First-principles data

According to HSE06 ΔSCF on r2SCAN+rVV10 geometries, a surface O atom (bonded to 3 Hf, and to Hf of the adsorbate; 1.2 Å below the adsorbate-free surface's top heavy atom) beside intact adsorbed HfCl4 on hydroxyl-covered m-HfO2(-111) with terminal OH at 2.3/nm², bridging OH at 2.3/nm² and H2O at 2.3/nm² (coverage 0.76 per nm²) (remark: its lab check passed, but had no case like this; a bond of the surface opens) has a core-level O 1s binding energy (from the vacuum level of the adsorbate-free surface, calibrated to one measured line) of 535.33 eV and a core-level O 1s binding-energy shift (relative to the substrate's own line) of 0.61 eV.
At the r2SCAN ΔSCF on r2SCAN+rVV10 geometries level, a surface O atom (bonded to 4 Zn; 1.7 Å below the adsorbate-free surface's top heavy atom) beside reacted hexafluoroacetylacetone (enol) (split into C5HF6O2 (on Zn) and H (on O)) on fluorinated wurtzite ZnO(10-10) (F coverage 11.9 nm⁻²) (coverage 0.75 per nm²) (remark: its lab check passed, but had no case like this; the surface is metastable, as it has a lower form; other products may be lower) shows a core-level O 1s binding energy (from the vacuum level of the adsorbate-free surface, calibrated to one measured line) of 536.94 eV, a core-level O 1s binding-energy shift (relative to the substrate's own line) of -0.23 eV, an initial-state part of the O 1s shift (relative to the substrate's own line) of -0.45 eV and a final-state (screening) part of the O 1s shift (relative to the substrate's own line) of 0.22 eV.
At the r2SCAN ΔSCF on r2SCAN+rVV10 geometries level, an O atom (in C10H24N3O3W; bonded to H and O; accepting 2 H bonds from O, donating an H bond to O) of the adsorbed product of the step O-W(NtBu)2(NMe2)* + O3 → O-W(NtBu)2(NMeCH2-OOOH)* (earlier: W(NtBu)2(NMe2)2 binds at O-H and loses NMe2 as HNMe2) on α-cristobalite SiO2(101) with 4.9 single silanols per nm² (coverage 0.61 per nm²) (remark: its lab check passed, but had no case like this; the product may have lower forms; less sure, as electrons probably drifted into a level that the hole pulls down) shows a core-level O 1s binding energy (from the vacuum level of the adsorbate-free surface, calibrated to one measured line) of 539.26 eV, a core-level O 1s binding-energy shift (relative to the substrate's own line) of 1.29 eV and a final-state (screening) part of the O 1s shift (relative to the substrate's own line) of -0.58 eV.
At the PBEsol ΔSCF on r2SCAN+rVV10 geometries level, a surface O atom (bonded to H and Al, and to Hf of the adsorbate; donating an H bond to O; 0.1 Å above the adsorbate-free surface's top heavy atom) beside intact adsorbed Hf(NMe2)4 on AlN(0001), with OH on three in four of the top Al atoms and H2O on the rest (coverage 1.00 per nm²) (remark: its lab check passed, but had no case like this; the slab has an unscreened polarization field; the surface is metastable, as it has a lower form; the slab's own field lowers the top's lines by roughly 0.55 eV against the substrate's; at best metastable, as a reacted form is lower) shows a core-level O 1s binding energy (from the vacuum level of the adsorbate-free surface, calibrated to one measured line) of 536.06 eV.
According to HSE06 ΔSCF on r2SCAN+rVV10 geometries, a surface O atom (bonded to 2 H and 2 La; donating an H bond to Cl, donating an H bond to O; 0.2 Å above the adsorbate-free surface's top heavy atom) beside intact adsorbed MoO2Cl2 on (0001) face of hexagonal-phase La2O3 after hydroxylation, with OH at an areal density of 10.0 nm⁻² (coverage 0.83 per nm²) (remark: its lab check passed, but had no case like this; one of several forms of this termination; the surface is metastable, as it has a lower form; partly dissociated, with a bond stretched by over 18%; a bond of the surface opens; a little less sure, as it converged slowly) has a core-level O 1s binding energy (from the vacuum level of the adsorbate-free surface, calibrated to one measured line) of 536.11 eV.
According to HSE06 ΔSCF on r2SCAN+rVV10 geometries, a surface O atom (bonded to 2 Ti, and to Ti of the adsorbate; level with the adsorbate-free surface's top heavy atom; one of 2 alike) beside the adsorbed product of the step TiCl4 → TiCl3* + Cl* on clean rutile TiO2(110) (coverage 0.87 per nm²) (remark: its lab check passed, but had no case like this; the product may have lower forms) has a core-level O 1s binding energy (from the vacuum level of the adsorbate-free surface, calibrated to one measured line) of 536.04 eV and a core-level O 1s binding-energy shift (relative to the substrate's own line) of -0.10 eV.
According to PBEsol ΔSCF on r2SCAN+rVV10 geometries, an O atom (bonded to H and C; donating an H bond to O) of intact adsorbed acetic acid on bare amorphous Al2O3 (coverage 0.90 per nm²) (remark: one small patch, and a learned potential made the glass; at best metastable, as a reacted form is lower) has a core-level O 1s binding energy (from the vacuum level of the adsorbate-free surface, calibrated to one measured line) of 539.93 eV and a core-level O 1s binding-energy shift (relative to the substrate's own line) of 3.04 eV.
At the HSE06 ΔSCF on r2SCAN+rVV10 geometries level, a surface O atom (bonded to In, and to C of the adsorbate; 1.0 Å above the adsorbate-free surface's top heavy atom) beside intact adsorbed HCOOH on C-type (bixbyite) In2O3(111) without adsorbates (coverage 0.56 per nm²) (remark: at best metastable, as a reacted form is lower; a bond of the surface opens) shows a core-level O 1s binding energy (from the vacuum level of the adsorbate-free surface, calibrated to one measured line) of 535.40 eV and a core-level O 1s binding-energy shift (relative to the substrate's own line) of 0.50 eV.
At the PBEsol ΔSCF on r2SCAN+rVV10 geometries level, a surface O atom (bonded to Zn and Ga, and to Ta of the adsorbate; 0.6 Å below the adsorbate-free surface's top heavy atom) beside the adsorbed product of the step O-Ta(NMe2)4* + H2O → O-Ta(NMe2)3(OH)* + HNMe2 (earlier: Ta(NMe2)5 binds at O-H and loses NMe2 as HNMe2) on amorphous InGaZnO4 with 6.9 OH per nm² (coverage 0.86 per nm²) (remark: its lab check passed, but had no case like this; one small patch, and a learned potential made the glass; the surface is metastable, as it has a lower form; the product may have lower forms) shows a core-level O 1s binding energy (from the vacuum level of the adsorbate-free surface, calibrated to one measured line) of 534.97 eV and a core-level O 1s binding-energy shift (relative to the substrate's own line) of 0.33 eV.
According to r2SCAN ΔSCF on r2SCAN+rVV10 geometries, a surface O atom (bonded to H and Ga, and to Ga of the adsorbate; 0.3 Å below the adsorbate-free surface's top heavy atom) beside the adsorbed product of the step O-GaMe2* + N2O → O-GaMe(OMe)* + N2 (earlier: GaMe3 binds at O-H and loses Me as CH4) on hydroxyl-terminated beta-Ga2O3 (010) surface carrying 5.8 OH/nm² at terminal sites and 5.8 OH/nm² at bridging sites (coverage 0.73 per nm²) (remark: its lab check passed, but had no case like this; the product may have lower forms) has a core-level O 1s binding energy (from the vacuum level of the adsorbate-free surface, calibrated to one measured line) of 537.89 eV, a core-level O 1s binding-energy shift (relative to the substrate's own line) of 2.15 eV, an initial-state part of the O 1s shift (relative to the substrate's own line) of 1.25 eV and a final-state (screening) part of the O 1s shift (relative to the substrate's own line) of 0.90 eV.
According to PBEsol ΔSCF on r2SCAN+rVV10 geometries, a surface O atom (bonded to 3 Cu, and to Al of the adsorbate; 0.4 Å below the adsorbate-free surface's top heavy atom) beside reacted AlEt3 (split into C4H10Al (on Cu and O) and C2H5O (with O from the slab, with no bond to the surface)) on bare Cu2O(111) (coverage 0.81 per nm²) (remark: its lab check passed, but had no case like this; another termination may be more stable; the surface is metastable, as it has a lower form; other products may be lower) has a core-level O 1s binding energy (from the vacuum level of the adsorbate-free surface, calibrated to one measured line) of 536.34 eV and a core-level O 1s binding-energy shift (relative to the substrate's own line) of 0.33 eV.
According to PBEsol ΔSCF on r2SCAN+rVV10 geometries, an O atom (bonded to C and Hf, and to Zr of the surface; one of 2 alike) of intact adsorbed Hf(OMe)4 on hydroxylated monoclinic ZrO2(-111) surface (4.5 bridging OH/nm²) (coverage 0.75 per nm²) (remark: its lab check passed, but had no case like this; a bond of the surface opens) has a core-level O 1s binding energy (from the vacuum level of the adsorbate-free surface, calibrated to one measured line) of 536.34 eV and a core-level O 1s binding-energy shift (relative to the substrate's own line) of 1.51 eV.
At the RPBE ΔSCF on r2SCAN+rVV10 geometries level, an O atom (in CO; bonded to C) of reacted W(CO)6 (split into C5O5W (on Cu) and CO (on Cu)) on bare Cu(100) (coverage 0.99 per nm²) (remark: its lab check passed, but had no case like this; other products may be lower) shows a core-level O 1s binding energy (from the Fermi level, calibrated to one measured line) of 530.77 eV.
At the HSE06 ΔSCF on r2SCAN+rVV10 geometries level, a surface O atom (bonded to 2 H and Ga; donating 2 H bonds to O; level with the adsorbate-free surface's top heavy atom) beside reacted hexafluoroacetylacetone (enol) (split into C5HF6O2 (with no bond to the surface) and H (on O)) on GaN(0001) with three OH and one H2O per four outermost Ga atoms, one on each (coverage 0.95 per nm²) (remark: its lab check passed, but had no case like this; the slab has an unscreened polarization field; the surface is metastable, as it has a lower form; the slab's own field lowers the top's lines by roughly 0.2 eV against the substrate's; other products may be lower) shows a core-level O 1s binding energy (from the vacuum level of the adsorbate-free surface, calibrated to one measured line) of 537.57 eV.
According to PBEsol ΔSCF on r2SCAN+rVV10 geometries, a surface O atom (bonded to Sn, and to Si of the adsorbate; accepting an H bond from O; level with the adsorbate-free surface's top heavy atom) beside the adsorbed product of the step O-H* + SiH3(NiPr2) → O-SiH3* + HNiPr2 on hydroxylated rutile SnO2(110) with 4.7 terminal and 4.7 bridging OH per nm² (coverage 0.78 per nm²) (remark: its lab check passed, but had no case like this; the product may have lower forms) has a core-level O 1s binding energy (from the vacuum level of the adsorbate-free surface, calibrated to one measured line) of 536.06 eV and a core-level O 1s binding-energy shift (relative to the substrate's own line) of 0.12 eV.
At the RPBE ΔSCF on r2SCAN+rVV10 geometries level, an O atom (bonded to C and Ru; O-C 1.25 Å, O-Ru 2.11 Å) of intact adsorbed Ru(acac)3 on bare Ru(0001) (coverage 0.63 per nm²) (remark: its lab check passed, but had no case like this; partly dissociated, with a bond stretched by over 18%) shows a core-level O 1s binding energy (from the Fermi level, calibrated to one measured line) of 530.89 eV.
At the r2SCAN ΔSCF on r2SCAN+rVV10 geometries level, a surface O atom (bonded to H and 3 Mg, and to C of the adsorbate; donating an H bond to O; 0.3 Å above the adsorbate-free surface's top heavy atom) beside intact adsorbed CF2 on hydroxylated MgO(111) (13.1 bridging OH/nm²) (coverage 1.09 per nm²) (remark: its lab check passed, but had no case like this; at best metastable, as a reacted form is lower) shows a core-level O 1s binding energy (from the vacuum level of the adsorbate-free surface, calibrated to one measured line) of 536.03 eV, a core-level O 1s binding-energy shift (relative to the substrate's own line) of 3.80 eV, an initial-state part of the O 1s shift (relative to the substrate's own line) of 3.31 eV and a final-state (screening) part of the O 1s shift (relative to the substrate's own line) of 0.49 eV.
At the PBEsol ΔSCF on r2SCAN+rVV10 geometries level, an O atom (bonded to N and Si of the surface) of adsorbed atomic O on β-Si3N4(10-10) (4.5 NH2/nm², 4.5 NH/nm²) (coverage 0.76 per nm²) (remark: its lab check passed, but had no case like this; at best metastable, as a reacted form is lower; a bond of the surface opens; less sure, as electrons probably drifted into a level that the hole pulls down) shows a core-level O 1s binding energy (from the vacuum level of the adsorbate-free surface, calibrated to one measured line) of 536.48 eV.